Calculated properties

formula; space group; system; theory; result
Ti3Ni4Ge4; Immm; -0.5% biaxial strain in the (001) plane; r2SCAN meta-GGA; "longest center-to-vertex distance in the Ti coordination polyhedron 2.766 Å; relative change in the (001) interplanar spacing 0.335 %"
W2In2C; P63/mmc, hexagonal; -; DFT (PBEsol); E_form 0.1 eV per atom